{"compound": "wurtzite aluminum arsenide", "system": "(11-20) surface, 6.0 Å film", "method": "HSE06@PBE", "ionization potential [eV]": 5.85, "measured": "AlAs (F-43m): ionisation energy 6 eV"}
{"compound": "rhombohedral AgCu3O2", "space_group": "R-3m, No. 166", "system": "(0001) surface, 9.2 Å film", "method": "PBEsol+U+D3", "ionization potential [eV]": 5.49}